Ca3Pb in Pm-3m by GGA-PBEsol (remark: doubtful: the cell and its end members may not have kept one structure) => ΔH_mix from the Fm-3m end members Ca and Pb -416.0 meV/atom